crystal, symmetry, method, remark, result
ScPO4, Cmmm, MACE-MPA-0 (machine-learned potential), -, modulus of rigidity (Hill average) 123.9 GPa; Hill Young's modulus E_H 310.0 GPa; ν_VRH 0.251; aggregate compressional wave velocity V_P 9.669 km s⁻¹; transverse wave speed c_T in a polycrystalline solid 5.576 km s⁻¹; θ_D from the mean sound velocity 863.7 K
ordered AlAs0.8Sb0.2, I-4m2, PET-OMat-S+D3(BJ) (machine-learned potential), -, modulus of rigidity (Hill average) 36.53 GPa; Hill Young's modulus E_H 93.05 GPa; elastic stiffness constant C11 124.7 GPa; elastic stiffness constant C12 28.54 GPa; elastic stiffness constant C13 52.49 GPa; elastic stiffness constant C33 100.5 GPa
YZn2Ga, Amm2, PET-OMat-S (machine-learned potential), -, modulus of rigidity (Hill average) 45.40 GPa; Hill Young's modulus E_H 112.7 GPa; ν_VRH 0.241; aggregate compressional wave velocity V_P 4.545 km s⁻¹; transverse wave speed c_T in a polycrystalline solid 2.655 km s⁻¹; θ_D from the mean sound velocity 330.6 K
ordered In0.6Ga0.4Sb, R3m, PET-OMAD-S (machine-learned potential), -, modulus of rigidity (Hill average) 21.60 GPa; Hill Young's modulus E_H 55.62 GPa; elastic stiffness constant C11 75.18 GPa; elastic stiffness constant C12 27.49 GPa; elastic stiffness constant C13 26.22 GPa; elastic stiffness constant C33 82.54 GPa
HfVAl2, P4/mmm, MACE-MPA-0 (machine-learned potential), -, modulus of rigidity (Hill average) 63.63 GPa; Hill Young's modulus E_H 164.6 GPa; elastic stiffness constant C11 217.2 GPa; elastic stiffness constant C12 68.57 GPa; elastic stiffness constant C13 111.3 GPa; elastic stiffness constant C33 179.1 GPa
Ir4SeS3F4, R3m, PET-MAD-S 1.6+D3(BJ) (machine-learned potential), -, modulus of rigidity (Hill average) 18.71 GPa; Hill Young's modulus E_H 49.68 GPa; elastic stiffness constant C11 142.9 GPa; elastic stiffness constant C12 57.42 GPa; elastic stiffness constant C13 17.54 GPa; elastic stiffness constant C33 46.15 GPa
CsGeSbCl6, P312, DFT-PBEsol, -, modulus of rigidity (Hill average) 3.75 GPa; Hill Young's modulus E_H 10.32 GPa; elastic stiffness constant C11 22.61 GPa; elastic stiffness constant C12 15.99 GPa; elastic stiffness constant C13 10.02 GPa
Ga4AlP4As, I-4m2, PET-OMAD-S (machine-learned potential), -, modulus of rigidity (Hill average) 43.44 GPa; Hill Young's modulus E_H 109.5 GPa; elastic stiffness constant C11 143.0 GPa; elastic stiffness constant C12 29.12 GPa; elastic stiffness constant C13 56.55 GPa; elastic stiffness constant C33 115.3 GPa
MgLaAgIn, F-43m, PET-OMAD-S (machine-learned potential), -, modulus of rigidity (Hill average) 5.37 GPa; Hill Young's modulus E_H 15.59 GPa; elastic stiffness constant C11 58.09 GPa; elastic stiffness constant C12 50.28 GPa; elastic stiffness constant C44 6.65 GPa; ν_VRH 0.451
Tl2Ga2AlN5, R3m, DFT-PBEsol, -, modulus of rigidity (Hill average) 65.52 GPa; Hill Young's modulus E_H 171.1 GPa; elastic stiffness constant C11 241.8 GPa; elastic stiffness constant C12 92.86 GPa; elastic stiffness constant C13 85.72 GPa; elastic stiffness constant C33 317.3 GPa
TaRuRhAl, I-4m2, PET-OMAD-S (machine-learned potential), -, modulus of rigidity (Hill average) 98.87 GPa; Hill Young's modulus E_H 259.6 GPa; elastic stiffness constant C11 335.0 GPa; elastic stiffness constant C12 168.4 GPa; elastic stiffness constant C13 189.7 GPa; elastic stiffness constant C33 315.0 GPa
Ti3GeO8, C222, DFT-PBEsol, -, modulus of rigidity (Hill average) 63.14 GPa; Hill Young's modulus E_H 170.6 GPa; maximum zone-centre phonon frequency ω_max of the modelled cell 806.5 cm⁻¹; mixing energy relative to TiO2 and GeO2 in the I41/amd structure 7.235 meV atom⁻¹; ν_VRH 0.351; aggregate compressional wave velocity V_P 8.040 km s⁻¹
PdP2, C2/c, DFT-PBEsol, -, modulus of rigidity (Hill average) 62.31 GPa; Hill Young's modulus E_H 160.0 GPa; ν_VRH 0.284; aggregate compressional wave velocity V_P 6.027 km s⁻¹; transverse wave speed c_T in a polycrystalline solid 3.311 km s⁻¹
RbAgPo, P4/nmm, PET-MAD-S 1.6 (machine-learned potential), -, modulus of rigidity (Hill average) 9.84 GPa; Hill Young's modulus E_H 25.61 GPa; elastic stiffness constant C11 39.15 GPa; elastic stiffness constant C12 8.32 GPa; elastic stiffness constant C13 16.38 GPa; elastic stiffness constant C33 32.79 GPa
V6RuPd, Pm-3, SevenNet-0 (machine-learned potential), -, modulus of rigidity (Hill average) 27.91 GPa; Hill Young's modulus E_H 80.03 GPa; elastic stiffness constant C11 217.7 GPa; elastic stiffness constant C12 192.7 GPa; elastic stiffness constant C44 47.37 GPa; ν_VRH 0.434
ordered Mg0.25Hg0.375Zn0.375Te, P3m1, DFT-PBEsol, -, modulus of rigidity (Hill average) 14.88 GPa; Hill Young's modulus E_H 39.95 GPa; elastic stiffness constant C11 63.05 GPa; elastic stiffness constant C12 33.50 GPa; elastic stiffness constant C13 27.47 GPa; elastic stiffness constant C33 78.32 GPa
B6AsP3Sb2, P1, PET-OMat-S (machine-learned potential), -, modulus of rigidity (Hill average) 110.8 GPa; Hill Young's modulus E_H 257.8 GPa; maximum zone-centre phonon frequency ω_max of the modelled cell 764.1 cm⁻¹; mixing energy relative to B3As2Sb and B3P2Sb in the Imm2 structure 3.846 meV atom⁻¹; ν_VRH 0.164; empirical-model Hv 16.73 GPa
ordered LiCaP0.5As0.5, P-6m2, MACE-MPA-0 (machine-learned potential), -, modulus of rigidity (Hill average) 33.97 GPa; Hill Young's modulus E_H 82.16 GPa; elastic stiffness constant C11 103.1 GPa; elastic stiffness constant C12 29.59 GPa; elastic stiffness constant C13 24.50 GPa; elastic stiffness constant C33 69.13 GPa
Ti3N4, R-3m, PET-OMAD-S (machine-learned potential), -, modulus of rigidity (Hill average) 80.15 GPa; Hill Young's modulus E_H 215.1 GPa; elastic stiffness constant C11 413.1 GPa; elastic stiffness constant C12 192.9 GPa; elastic stiffness constant C13 143.8 GPa; elastic stiffness constant C33 298.8 GPa
Ca2AgIn, P4/mmm, PET-OMat-S (machine-learned potential), -, modulus of rigidity (Hill average) 16.68 GPa; Hill Young's modulus E_H 43.17 GPa; elastic stiffness constant C11 50.92 GPa; elastic stiffness constant C12 18.17 GPa; elastic stiffness constant C13 33.11 GPa; elastic stiffness constant C33 47.91 GPa
Sc2PdGa3, P3m1, PET-MAD-S 1.6 (machine-learned potential), -, modulus of rigidity (Hill average) 45.93 GPa; Hill Young's modulus E_H 117.6 GPa; elastic stiffness constant C11 160.0 GPa; elastic stiffness constant C12 87.04 GPa; elastic stiffness constant C13 50.70 GPa; elastic stiffness constant C33 122.7 GPa
lithium niobate-type MgTiO3, -, PET-OMAD-S (machine-learned potential), -, modulus of rigidity (Hill average) 72.56 GPa; Hill Young's modulus E_H 190.1 GPa; elastic stiffness constant C11 298.9 GPa; elastic stiffness constant C12 124.7 GPa; elastic stiffness constant C13 110.4 GPa; elastic stiffness constant C33 227.3 GPa
TiAgAl, P6_3/mmc, MACE-MPA-0 (machine-learned potential), -, modulus of rigidity (Hill average) 48.83 GPa; Hill Young's modulus E_H 124.8 GPa; elastic stiffness constant C11 193.3 GPa; elastic stiffness constant C12 79.86 GPa; elastic stiffness constant C13 51.97 GPa; elastic stiffness constant C33 120.4 GPa
La2RuZn3, R-3m, SevenNet-0 (machine-learned potential), doubtful: it relaxed to a cell whose proportions differ from the given one's by over 8%, modulus of rigidity (Hill average) 11.93 GPa; Hill Young's modulus E_H 34.08 GPa; elastic stiffness constant C11 96.79 GPa; elastic stiffness constant C12 89.15 GPa; elastic stiffness constant C13 58.37 GPa; elastic stiffness constant C33 107.8 GPa